First-principles data

[r2SCAN+rVV10] hydrogen-terminated Si(001)-2×1 surface, in-plane strain +1.5% (positive = tensile), neutral N atom on Si's site, 2.44 nm² cell (remark: this method missed its lab check): segregation energy from the ninth atomic layer to the top atomic layer, with that site's H gone to the gas as ½ H2 (negative if favourable) = -1.32 eV